Simulation summary

Within PBEsol+D3(BJ), a neutral In self-interstitial in Ga2In2Se5Te in P1, no. 1 (30-atom supercell, elemental reference states) (remark: doubtful: it includes the strain energy of another functional's geometry) is found to have an E_f of 0.37 eV.

iron arsenide (Fe5As4) in Imm2, no. 44 was studied in HSE06 hybrid DFT (remark: doubtful: it includes the strain energy of another functional's geometry), where its formation energy equals -0.06 eV atom⁻¹.

cadmium mercury zinc telluride (CdHg2ZnTe4) in P-4m2, no. 115 was studied in r2SCAN meta-GGA, where its unit-cell parameter a equals 4.555 Å and its c-axis lattice parameter equals 12.95 Å.

Within GGA-PBEsol, a film with its surfaces parallel to the (0001) planes of intermetallic TaNi3 (thickness ≈ 13 Å, Co substituted for the outermost Ni) is found to have a net magnetization of 0.06 μB/atom.

Within r2SCAN meta-GGA, a neutral Hf vacancy (site 2 of 2) in hafnium titanium vanadium oxide (Hf2TiVO8) in Pmmm, no. 47 (36 atoms per supercell) is found to have a M_tot per cell of 1 μB and a largest single-site spin moment (m_max) of 0.487 μB.

The (100) surface of yttrium germanide (Y3Ge2) in P4/mbm, no. 127 (7.5 Å thick film) was studied in GGA-PBEsol, where its surface energy per unit area equals 1.41 J/m².

Within rVV10, a neutral Al-on-La antisite in La2CuZn4Al3 in P-4m2 (30-atom cell) is found to have an electronic DOS in a window of about ±0.4 eV centered on the Fermi energy of 0.450 states/eV per atom.

A neutral Ti vacancy (14-fold site) in titanium germanide (Ti5Ge3) in Fmmm, no. 69 (32 atoms per supercell) was studied in r2SCAN meta-GGA, where its electronic DOS in a window of about ±0.4 eV centered on the Fermi energy equals 0.952 states/eV per atom.